Calculated properties

[DFT-PBE] ZrTaC2 (space group R-3m), neutral C vacancy, 28-atom cell, from the pure elements (remark: doubtful: it includes the strain energy of another functional's geometry): ΔEf = 0.85 eV
[DFT (LDA)] Ga4SbAs3 (space group P-43m), neutral Ga vacancy, 32-atom cell, from the pure elements (remark: doubtful: it includes the strain energy of another functional's geometry): ΔEf = 3.20 eV
[DFT (r2SCAN)] Co (space group Fm-3m), neutral C interstitial, 27-atom cell, from the pure elements: ΔEf = 1.66 eV
[DFT-PBEsol] ordered Hf0.5Zr0.5O2 (space group No. 7), neutral O vacancy (site 1 of 4), 24 atoms per supercell, pure elements as reference (remark: doubtful: it includes the strain energy of another functional's geometry): ΔEf = 6.46 eV
[r2SCAN+rVV10] beta-BeO, neutral Be vacancy, O-rich limit, 32-atom supercell (remark: doubtful: it includes the strain energy of another functional's geometry): ΔEf = 3.34 eV
[DFT (r2SCAN)] ordered Sn0.25Ge0.375Si0.375 (space group No. 6), neutral Ge vacancy (next to 2 Ge and 2 Si), 32 atoms per supercell, pure elements as reference (remark: doubtful): ΔEf = 1.44 eV
[DFT (LDA)] Ge2SbAlTe5 (space group No. 156), neutral Li interstitial, 36 atoms per supercell, pure elements as reference (remark: doubtful: it includes the strain energy of another functional's geometry): ΔEf = -1.39 eV
[DFT-PBE] GaAlB2N4 (space group No. 156), neutral N vacancy (next to 4 B), 32 atoms per supercell, pure elements as reference (remark: doubtful: it includes the strain energy of another functional's geometry): ΔEf = 5.69 eV
[DFT-PBEsol] In2GaAlAs4 (space group No. 160), neutral Al on the As site (next to 1 Ga and 3 In), 32 atoms per supercell, pure elements as reference: ΔEf = 2.05 eV
[DFT-PBEsol] Cu3N (space group No. 221), neutral N vacancy, N-rich limit, 32-atom supercell: ΔEf = 1.19 eV
[DFT-PBEsol] Ge2BiSb3Te8 (space group P1), neutral Te vacancy (site 1 of 8), 28-atom cell, from the pure elements: ΔEf = 0.67 eV
[DFT-PBEsol] CdZnSe2 (space group P-4m2), neutral Se vacancy, 32-atom cell, from the pure elements: ΔEf = 2.72 eV